1. orthorhombic CsK5S6 in #38: TPSS (remark: doubtful: it includes the strain energy of another functional's geometry) enthalpy of mixing ΔH_mix from the P-62m end members KS and CsS 6.38 meV per atom